Simulation summary

r2SCAN + a Boltzmann size-effect model run on TiAl3-type HfGa3, J ∥ [100] on (001), single crystal, Fuchs-Sondheimer-type diffuse surfaces with p = 0 (remark: not checked against measurements; its bulk resistivity comes from a calculation that missed its lab check) finished: square-wire resistivity at 295 K and 5 nm linewidth = 45.9 μΩ-cm, square-wire resistivity at 295 K and 10 nm linewidth = 28.1 μΩ-cm, square-wire resistivity at 295 K and 20 nm linewidth = 19.2 μΩ-cm
r2SCAN + a Boltzmann size-effect model run on Mg2Cu intermetallic (Fddd), (011) top surface, in-plane current perpendicular to [100], single crystal, fully diffuse surfaces, axes chosen so that a < b < c (remark: not checked against measurements; its bulk resistivity comes from a calculation that missed its lab check) finished: square-wire resistivity at 295 K and 5 nm linewidth = 36.8 μΩ-cm, square-wire resistivity at 295 K and 10 nm linewidth = 22.5 μΩ-cm, square-wire resistivity at 295 K and 20 nm linewidth = 15.0 μΩ-cm
PBEsol + a Boltzmann size-effect model run on SrPt3Al2 intermetallic (P6/mmm), single-crystalline, (10-10) top surface, in-plane current with I ⟂ [0001], specularity parameter p = 0 at all surfaces (remark: not checked against measurements; its bulk resistivity comes from a calculation that missed its lab check; the lattice has imaginary phonons at 295 K in one or more functionals) finished: square-wire resistivity at 295 K and 5 nm linewidth = 73.0 μΩ-cm, square-wire resistivity at 295 K and 10 nm linewidth = 52.1 μΩ-cm, square-wire resistivity at 295 K and 20 nm linewidth = 40.1 μΩ-cm
r2SCAN + a Boltzmann size-effect model run on Mg2Ni3Si (magnesium nickel silicide) (R-3m), single-crystalline, (11-20) top surface, in-plane current with I ⟂ [1-10-1], specularity parameter p = 0 at all surfaces (remark: not checked against measurements; its bulk resistivity comes from a calculation that missed its lab check) finished: square-wire resistivity at 295 K and 5 nm linewidth = 72.4 μΩ-cm, square-wire resistivity at 295 K and 10 nm linewidth = 44.3 μΩ-cm, square-wire resistivity at 295 K and 20 nm linewidth = 30.2 μΩ-cm
r2SCAN + a Boltzmann size-effect model run on LiPtGa2 (Fm-3m), (111) top surface, current along [10-1], single crystal with fully diffuse surfaces (remark: not checked against measurements; its bulk resistivity comes from a calculation that missed its lab check) finished: square-wire resistivity at 295 K and 5 nm linewidth = 34.3 μΩ-cm, square-wire resistivity at 295 K and 10 nm linewidth = 22.1 μΩ-cm, square-wire resistivity at 295 K and 20 nm linewidth = 16.0 μΩ-cm
r2SCAN + a Boltzmann size-effect model run on LuNi2Si2 (lutetium nickel silicide) (I4/mmm), single-crystalline, (101) top surface, in-plane current with I ⟂ [010], specularity parameter p = 0 at all surfaces (remark: not checked against measurements; its bulk resistivity comes from a calculation that missed its lab check) finished: square-wire resistivity at 295 K and 5 nm linewidth = 26.7 μΩ-cm, square-wire resistivity at 295 K and 10 nm linewidth = 19.6 μΩ-cm, square-wire resistivity at 295 K and 20 nm linewidth = 16.1 μΩ-cm
r2SCAN + spin-orbit coupling + a Boltzmann size-effect model run on D023 Al3Zr (I4/mmm), averaged over orientations, single crystal with fully diffuse surfaces, D023 structure (remark: not checked against measurements; its bulk resistivity comes from a calculation that missed its lab check) finished: square-wire resistivity at 295 K and 5 nm linewidth = 53.7 μΩ-cm, square-wire resistivity at 295 K and 10 nm linewidth = 32.3 μΩ-cm, square-wire resistivity at 295 K and 20 nm linewidth = 21.4 μΩ-cm, square-wire resistivity at 295 K and 50 nm linewidth = 14.9 μΩ-cm
r2SCAN + a Boltzmann size-effect model run on SnP (I4mm), (100) top surface, current along [010], single crystal with fully diffuse surfaces (remark: not checked against measurements; its bulk resistivity comes from a calculation that missed its lab check) finished: square-wire resistivity at 295 K and 5 nm linewidth = 23.6 μΩ-cm, square-wire resistivity at 295 K and 10 nm linewidth = 14.7 μΩ-cm, square-wire resistivity at 295 K and 20 nm linewidth = 10.2 μΩ-cm
r2SCAN + a Boltzmann size-effect model run on B19 MoPt, J ∥ [1-10] on (111), single crystal, Fuchs-Sondheimer-type diffuse surfaces with p = 0 (remark: not checked against measurements; its bulk resistivity comes from a calculation that missed its lab check) finished: square-wire resistivity at 295 K and 5 nm linewidth = 32.4 μΩ-cm, square-wire resistivity at 295 K and 10 nm linewidth = 23.7 μΩ-cm, square-wire resistivity at 295 K and 20 nm linewidth = 19.3 μΩ-cm
r2SCAN + a Boltzmann size-effect model run on AlB2-type tantalum diboride, single-crystalline, (10-11) top surface, in-plane current with I ⟂ [-12-10], specularity parameter p = 0 at all surfaces (remark: not checked against measurements; its bulk resistivity comes from a calculation that missed its lab check) finished: square-wire resistivity at 295 K and 5 nm linewidth = 22.1 μΩ-cm, square-wire resistivity at 295 K and 10 nm linewidth = 16.7 μΩ-cm, square-wire resistivity at 295 K and 20 nm linewidth = 13.9 μΩ-cm
r2SCAN + a Boltzmann size-effect model run on D03 Cu3Al, J ∥ [1-10] on (110), single crystal, Fuchs-Sondheimer-type diffuse surfaces with p = 0 (remark: not checked against measurements; its bulk resistivity comes from a calculation that missed its lab check; the phonons aren't converged; the lattice has imaginary phonons at 295 K in one or more functionals) finished: square-wire resistivity at 295 K and 5 nm linewidth = 20.2 μΩ-cm, square-wire resistivity at 295 K and 10 nm linewidth = 12.0 μΩ-cm, square-wire resistivity at 295 K and 20 nm linewidth = 7.92 μΩ-cm
r2SCAN + spin-orbit coupling + a Boltzmann size-effect model run on LiBi intermetallic (P4/mmm), single-crystalline, specularity parameter p = 0, average over crystal orientations (remark: not checked against measurements; its bulk resistivity comes from a calculation that missed its lab check) finished: square-wire resistivity at 295 K and 5 nm linewidth = 52.9 μΩ-cm, square-wire resistivity at 295 K and 10 nm linewidth = 37.3 μΩ-cm, square-wire resistivity at 295 K and 20 nm linewidth = 29.7 μΩ-cm, square-wire resistivity at 295 K and 50 nm linewidth = 25.4 μΩ-cm